First-principles data

[BEEF-vdW] As4CuPdSr2, (110) slab, thickness: approx. 8 Å, indexing: ordered cell: work function = 3.97 eV
[BEEF-vdW] Ga2RuSc6 [P-62m], (10-10) face, 19.8 Å thick film: work function = 3.47 eV